DFT results

amorphous Ga2O3, Ga atom (bonded to 5 O; 2.38 Å from the defect) at interstitial H (charge -1; as a hydroxyl; nearest metals Ga at 2.3 Å, Ga at 2.3 Å, Ga at 2.4 Å, Ga at 2.5 Å and Ga at 2.9 Å)
functional: LAK on r2SCAN geometries
remark: such values missed their lab check; a learned potential made the glass; metals trap two of the electrons; includes a lasting rearrangement of the glass
⁷¹Ga QCC (C_Q): -17.0 MHz

amorphous Ga-Zn oxide (Ga:Zn = 1:2), Ga atom (bonded to 4 O; 3.79 Å from the defect) at interstitial H (charge +1; as a hydroxyl; nearest metals Zn at 2.3 Å, Zn at 2.4 Å, Ga at 2.5 Å, Zn at 2.8 Å and Zn at 3.0 Å)
functional: r2SCAN meta-GGA
remark: such values missed their lab check; a learned potential made the glass
⁷¹Ga QCC (C_Q): 22.8 MHz
EFG asymmetry parameter η: 0.36